HSE06 on r²SCAN geometries run on low-density amorphous InGaZnO4 (5.24 g/cm³), O atom (bonded to 1 In and 2 Ga; to 2 In and 2 Ga without the defect; 3.05 Å from the defect) at an O vacancy holding one H (charge +1; as H on metal; the missing O was bonded to 2 In and 2 Zn; nearest metals In at 2.2 Å, Zn at 2.3 Å, Zn at 3.2 Å, In at 3.3 Å and Ga at 3.5 Å) (remark: such values missed their lab check; a learned potential made the glass; includes a lasting rearrangement of the glass) finished: C_Q(¹⁷O) = 4.63 MHz